DFT results

crystal & space group & method & remark & formation energy [eV/atom] & observed \\
\hline
ScNi4Zn & F-43m, #216 & r2SCAN meta-GGA & - & -0.39 & - \\
Ni5PdIn9 & P31m, #157 & PET-OMat-S (machine-learned potential) & - & -0.21 & - \\
Al5PSb4 & I-4, #82 & SCAN & - & -0.30 & - \\
Ba5Pt2Sn & I4/mcm, #140 & SevenNet-l3i5 (machine-learned potential) & - & -0.75 & - \\
SrTlO3 & Pm-3m, #221 & optB88-vdW & - & -1.48 & - \\
Li2Al2Se3Te & Pm, #6 & r²SCAN+D3(BJ) & doubtful: it includes the strain energy of another functional's geometry & -0.94 & - \\
Cu3Ag2Sn & Amm2 & DFT (PBEsol) & - & 0.04 & - \\
SnPtS4 & P3m1, #156 & PET-OMAD-S+D3(BJ) (machine-learned potential) & doubtful: it relaxed to a cell whose proportions differ from the given one's by over 8% & -0.55 & - \\
Ti6VAl5 & P2/m, #10 & MACE-MPA-0 (machine-learned potential) & - & -0.33 & - \\
TlGaSSe & P63mc & r²SCAN+D4 & doubtful: it includes the strain energy of another functional's geometry & -0.44 & - \\
V4Zn4Co & I4/mmm, #139 & OFR2 & doubtful: it includes the strain energy of another functional's geometry & -0.02 & - \\
ZrVS4 & P-3m1, #164 & DFT-LDA & - & -1.27 & - \\
Cs2LiMnCl6 & Fm-3m, #225 & r2SCAN meta-GGA & - & -1.90 & - \\
InGa6Sb4As3 & R3m & DFT (PBEsol) & - & -0.14 & - \\
LaSn & Pm-3m, #221 & WC & - & -0.69 & - \\
Ta3Ti3Ir2 & R32, #155 & r2SCAN meta-GGA & - & -0.60 & - \\
PbSiP2 & I-42d & r²SCAN-L & doubtful: it includes the strain energy of another functional's geometry & -0.07 & - \\
AuSn & P21/m, #11 & RPA@r²SCAN & doubtful: it includes the strain energy of another functional's geometry & -0.12 & AuSn (NiAs type, P63/mmc): formation enthalpy = -30.1 kJ/mol (298 K) \\
Y4Ni3Pt & P4/mmm, #123 & OFR2 & doubtful: it includes the strain energy of another functional's geometry & -0.57 & - \\
SiGe7 & P-4m2 & DFT (PBEsol) & - & 0.01 & - \\
Co2Ni2AlSn & Pmc21, #26 & PET-OMat-S (machine-learned potential) & - & -0.17 & - \\
CaPdGaGe & R3m, #160 & DFT (PBEsol) & - & -0.61 & - \\
Cr2Au3Cu & P4/mmm, #123 & DFT (PBEsol) & not the ground state & 0.20 & - \\
Sc3Tl & Pm-3m, #221 & r2SCAN meta-GGA & - & -0.26 & - \\
Mg2Cu3Ge & P63/mmc & r2SCAN meta-GGA & - & -0.22 & - \\
AgCu3Bi3 & I4mm, #107 & DFT (PBEsol) & - & 0.19 & - \\
FeMn4Ni4 & I4/mmm, #139 & DFT (PBEsol) & not the ground state; doubtful & 0.00 & - \\
Pt2Cu3Al5 & P4/mmm, #123 & DFT (PBEsol) & - & -0.51 & - \\
AlScPt2Ga2 & P-3m1 & DFT (PBEsol) & - & -0.83 & - \\
HfPdNiAl & P-6m2, #187 & DFT (PBEsol) & - & -0.73 & - \\
Zr3TaC2N2 & R-3m, #166 & TPSS & doubtful: it includes the strain energy of another functional's geometry & -1.40 & - \\
CdMg5 & P-62m, #189 & PET-MAD-S 1.6 (machine-learned potential) & - & -0.04 & - \\